Calculated properties

## La7Pd3 in P63mc
DFT-r2SCAN results
bulk modulus B: 43 GPa

## YAu4Zn3 in R-3m
DFT-r2SCAN results
bulk modulus B: 110 GPa